Computed values

Within HSE06, the (100) surface of NbMo [P4/nmm] (9.0 Å film) (remark: doubtful: it includes the strain energy of another functional's geometry) is found to have a surface energy of 2.78 J m⁻².